DFT results

Ag4Cu3Al [I4/mmm] (on the lattice of Pt4Cu3Al) was studied in hybrid DFT (HSE06), where its DOS within ~0.2 eV of EF equals 0.233 states/eV per atom.
Cu2PtMn [P4/mmm] (P = 2.5 GPa) was studied in DFT (r2SCAN), where its DOS within ~0.2 eV of EF equals 0.217 states/eV per atom, its average band velocity magnitude at EF equals 7.811 10⁵ m/s, its spin polarization near EF equals -11.61 % and its highest spin moment of any atom equals 4.152 Bohr magnetons.
MoTaSnS6 [P3m1] was studied in hybrid DFT (HSE06), where its DOS within ~0.2 eV of EF equals 0.215 states/eV per atom.
Within DFT (r2SCAN), Pd5Co [R32] (under biaxial strain of -3% in the (0001) plane) (remark: doubtful: the cells may be in different spin or electronic states, so their differences needn't come from the stated change) is found to have a DOS within ~0.2 eV of EF of 1.095 states/eV per atom, a spin polarization near EF of -65.05 % and a highest spin moment of any atom of 2.320 Bohr magnetons.
GaNiTa [P-62m] (under biaxial strain of +1% in the (0001) plane) was studied in TM, where its DOS within ~0.2 eV of EF equals 0.487 states/eV per atom.
Within DFT (PBEsol), WLi2NaO4 [I-42m] is found to have a DOS within ~0.2 eV of EF of 0.483 states/eV per atom.
Within vdW-DF-C09, SnV2 [I4/mmm] is found to have a DOS within ~0.2 eV of EF of 0.659 states/eV per atom and an average band velocity magnitude at EF of 3.358 10⁵ m/s.
Within DFT (r2SCAN), CrNb5 [Cmmm] (under biaxial strain of +2% in the (001) plane) is found to have a DOS within ~0.2 eV of EF of 1.225 states/eV per atom, a ΔE vs. the undeformed cell of 9.659 meV/atom and an average in-plane normal stress (+ tensile, − compressive) of 4.713 GPa.
Within DFT (r2SCAN), YSe (yttrium monoselenide) [Pm-3m] is found to have a DOS within ~0.2 eV of EF of 0.938 states/eV per atom and an average band velocity magnitude at EF of 3.908 10⁵ m/s.
Within SOGGA, VSrB4 [P6/mmm] (at the lattice parameters of SrTiB4) is found to have a DOS within ~0.2 eV of EF of 0.405 states/eV per atom.
fluorite-type Sn2Pt [Fm-3m] was studied in LDA+SOC, where its DOS within ~0.2 eV of EF equals 0.373 states/eV per atom and its average band velocity magnitude at EF equals 8.140 10⁵ m/s.
Pt2LaSrP2 [P-3m1] (under biaxial strain of +1% in the (0001) plane) was studied in HSEsol, where its DOS within ~0.2 eV of EF equals 0.155 states/eV per atom.